DFT results

formula & space group & functional & result \\
\hline
Ti3Co2Ga & P4/mmm & r²SCAN & Ga 4p PDOS per atom integrated over occupied states 2.5; normalized first moment of the occupied Ga 4p projected density of states about EF -3.27 eV \\
YbZrSi₂O₇ & C2, monoclinic & r²SCAN & heat of formation -3.31 eV/atom \\